When the reaction SnCl2(g) + H* → SnHCl2* (insertion in a surface bond) at a surface Si atom on H-covered Si(001)-2×1 (2.36 nm² cell) is calculated with r2SCAN+rVV10, the change in the cell's outward dipole (at the transition state, from the surface before the step) is -0.41 e Å, the Hirshfeld charge of the reacting Si atom (at the transition state) is 0.06 e, the Hirshfeld charge of the reacting H atom (at the transition state) is -0.11 e, the Hirshfeld charge of the reacting Sn atom (at the transition state) is 0.32 e and the change in the cell's outward dipole (with the products adsorbed, from the surface before the step) is -0.46 e Å.